PBEsol gives selenium substituting for boron in Sc$_{2}$TiRh$_{5}$B$_{2}$ (P4/mbm) (substituted fraction x = 1/8) an electronic density of states near the Fermi level (within about 0.4 eV) of 0.346 states/eV per atom.
PBEsol+DMFT gives HfNiSi2 (P4/nmm) a largest long-lived d-shell local moment in the paramagnetic state of 0.085 Bohr magnetons, a maximum equal-time d-shell moment of 0.990 Bohr magnetons and a mass enhancement factor of 1.145.
PBEsol predicts that WRh3 (I4/mmm) has a ΔE$_{f}$ of -0.25 eV/atom.
SCAN+rVV10 gives IrPTe (Pca2$_{1}$) a hole effective mass m$_{h}$* harmonically averaged over directions of 0.380 m_e.
LAK gives the (110) surface of half-Heusler ZrPdGe (F-43m) (8.6 Å film) an ionization potential of 3.90 eV.
PET-OMat-S (machine-learned potential) predicts that Ni$_{3}$AuSb$_{8}$ (R$\bar{3}$) has an isotropic shear modulus μ (Hill approximation) of 43.89 GPa, a Young's modulus E in the Hill approximation of 112.2 GPa, a C$_{11}$ of 137.1 GPa, a C$_{12}$ of 51.22 GPa, a C$_{13}$ of 62.05 GPa and a C$_{33}$ of 135.7 GPa.
r2SCAN gives neutral antisite silver on the aluminum sublattice in AgAl (P$\bar{3}$) (supercell size: 36 atoms) an average outward movement of the atoms coordinating the defect site of 0.020 Å and a greatest distance moved by any host atom of 0.136 Å.
r²SCAN+rVV10 predicts that FeCoPt6 (Fm-3m) has a ΔE$_{f}$ of -0.21 eV/atom.